Computed values

[scalar-relativistic r2SCAN] pair of neutral Mg and Zr atoms in vacuum, interaction energy as a fraction of the bare internuclear repulsion, lowest state identified (remark: not checked against measurements; r2SCAN's free Zr atom has a configuration that isn't the lowest in CCSD(T)): screening function at an interatomic distance of 1.5 Å = 0.00326, screening function at an interatomic distance of 1.6 Å = 0.00248, screening function at an interatomic distance of 1.8 Å = 0.00144, screening function at an interatomic distance of 2 Å = 0.000752, screening function at an interatomic distance of 2.2 Å = 0.000320, screening function at an interatomic distance of 2.4 Å = 4.09e-05
[scalar-relativistic r2SCAN] an isolated pair of neutral Cu and Ir atoms, lowest electronic state found, the interaction energy over the bare nuclei's repulsion (remark: not checked against measurements; lacks spin-orbit coupling, which matters here): screening function at an interatomic distance of 1 Å = 0.00483, screening function at an interatomic distance of 1.1 Å = 0.00325, screening function at an interatomic distance of 1.2 Å = 0.00217, screening function at an interatomic distance of 1.3 Å = 0.00143, screening function at an interatomic distance of 1.4 Å = 0.000928, screening function at an interatomic distance of 1.5 Å = 0.000583